Computed values

PBEsol + Landauer transport predicts that Mg at the Σ9 (114)[1-10] symmetric tilt grain boundary in fcc Cu (substituting for Cu, 0.92 solute atoms per nm²) (remark: the same calculation in r2SCAN missed its lab check on pure metals' clean boundaries; a lower structure may exist; may not be converged) has a solute contribution to the specific grain boundary resistance of 0.006 fΩ m², an area-specific resistance of 0.124 fΩ m², an average electron reflection coefficient of 12.4 % and a Landauer conductance per unit cross-sectional area of 0.9951 ×10¹⁵ S/m².

RPBE gives a lone Ta adatom on 3% biaxially compressed Ru(0001) (remark: not checked against measurements) a lowest hopping diffusion barrier of 0.481 eV.